With hybrid DFT (HSE06), we obtain for hexagonal SrMgZn (11-20) [P-6m2] (9.6 Å thick) a work function φ of 3.07 eV.
With DFT (r2SCAN), we obtain for a V_Ta^{0} center (site 1 of 2) in tetragonal ZrTa4C5 [I4/mmm] (50-atom simulation cell, with respect to the elemental phases) a formation energy of 4.23 eV.
With DFT-PBEsol, we obtain for a C_i^{0} center in orthorhombic La3Cu4P4 [Immm] (33-site supercell) a near-Fermi-level density of states (DOS, window half-width ≈ 0.4 eV) of 0.354 states/eV per atom.
With hybrid DFT (HSE06), we obtain for AgGa2Se4 [I-4] (remark: doubtful: it relaxed to a cell whose proportions differ from the given one's by over 8%) a near-Fermi-level density of states (DOS, window half-width ≈ 0.4 eV) of 0.502 states/eV per atom.
With DFT (r2SCAN), we obtain for a S_P center in monoclinic CdGePAs [Cc] (1/8 substitution) a lattice constant a of 8.291 angstrom, a unit-cell edge length b of 8.321 angstrom, a unit-cell parameter c of 6.940 angstrom, an avg. dopant–NN distance (4 neighbors) of 2.549 angstrom and a change in cell volume per atom of 1.041 %.
With MS2, we obtain for BaSi2 [P6/mmm] a near-Fermi-level density of states (DOS, window half-width ≈ 0.4 eV) of 0.479 states/eV per atom.
With optPBE-vdW, we obtain for Ta2MnRu [P4/mmm] (remark: doubtful: it includes the strain energy of another functional's geometry) a formation energy from the elements of -0.29 eV per atom.
Calculations on a Zr_Sr center in tetragonal SrMg5 [P4/mmm] (1/9 substitution) with DFT (r2SCAN) (remark: doubtful) yield a near-Fermi-level density of states (DOS, window half-width ≈ 0.4 eV) of 0.443 states/eV per atom.
Calculations on hafnium-site vanadium in rhombohedral Hf2CSn [R-3m] (1/14 substitution) with optB88-vdW yield a near-Fermi-level density of states (DOS, window half-width ≈ 0.4 eV) of 0.498 states/eV per atom.
Calculations on orthorhombic LaPtPd4 [Cmmm] with hybrid DFT (HSE06) yield a calculated VBM–CBM gap of 0.00 eV.
Calculations on a Sc_V center in InVO4-V (1/4 substitution) with r²SCAN+D3(BJ) yield a net spin magnetic moment per cell of 2 μ_B and a largest local magnetic moment (spin contribution) of 0.574 μ_B.
Calculations on Fe substituting for Mn in MnNiCu2 [I4/mmm] (1 in 9) with DFT-PBEsol yield a near-Fermi-level density of states (DOS, window half-width ≈ 0.4 eV) of 0.512 states/eV per atom, a near-E_F spin polarization of -13.03 %, a net spin magnetic moment per cell of 36.27 μ_B and a largest local magnetic moment (spin contribution) of 3.428 μ_B.
With DFT (r2SCAN), we obtain for monoclinic ScPtAg [P21/m] a mean atomic volume of 17.9 Å3/atom.
Calculations on La3CoAl3Sn2 [P-62m] with DFT-PBEsol yield a near-Fermi-level density of states (DOS, window half-width ≈ 0.2 eV) of 0.514 states/eV per atom, a G_H of 44.20 GPa, a Young's modulus (Voigt–Reuss–Hill average) of 110.1 GPa, a stiffness matrix element C11 of 108.3 GPa, a stiffness matrix element C12 of 43.07 GPa and a stiffness matrix element C13 of 55.10 GPa.
With OFR2, we obtain for a Pd_Rh^{0} center in tetragonal Ca4RhPd3 [P4/mmm] (32-atom simulation cell, with respect to the elemental phases) (remark: doubtful: it includes the strain energy of another functional's geometry) a formation energy of -0.81 eV.
Calculations on rhombohedral ordered Mg1.5Zn1.5La [R3m] with DFT (r2SCAN) yield a lattice constant a of 5.066 angstrom, a unit-cell parameter c of 24.81 angstrom, a ρ_calc of 4.939 g/cm3, a mean NN distance of 3.035 angstrom and a closest atom–atom distance of 2.971 angstrom.